Computed values

[DFT (r2SCAN)] K7AgSc8Cl16F16 (Fmm2): shear modulus = 18 GPa, Young's modulus = 43 GPa
[DFT (r2SCAN)] PaOs3B (Pm-3m): shear modulus = 145 GPa, Young's modulus = 373 GPa
[DFT (LDA)] LiSrPd4 (Cmmm): shear modulus = 42 GPa, Young's modulus = 109 GPa
[DFT (r2SCAN)] alpha-Al2O3 (R-3c): shear modulus = 165 GPa, Young's modulus = 407 GPa; vs measured: shear modulus 150 GPa (α, long fibre, about 10 um diameter), Young's modulus 390 GPa (99.5% Al2O3 ceramic)
[r²SCAN+rVV10] La5P4Se (Immm): shear modulus = 47 GPa, Young's modulus = 118 GPa
[DFT (r2SCAN)] PdPtIn (C2/m): shear modulus = 52 GPa, Young's modulus = 142 GPa
[DFT (r2SCAN)] Ti2IrCuSn2 (I-42d): shear modulus = 66 GPa, Young's modulus = 169 GPa
[DFT (r2SCAN)] Mg2PtF2 (P-3m1): shear modulus = 26 GPa, Young's modulus = 67 GPa
[DFT (r2SCAN)] antifluorite sodium monosulfide: shear modulus = 20 GPa, Young's modulus = 49 GPa
[DFT (r2SCAN)] α-lithium aluminium oxide: shear modulus = 115 GPa, Young's modulus = 278 GPa
[DFT (r2SCAN)] HfZrGa3Bi (Cmcm): shear modulus = 61 GPa, Young's modulus = 152 GPa
[DFT (r2SCAN)] Nb3Ru2CuSn3 (Cc): shear modulus = 66 GPa, Young's modulus = 174 GPa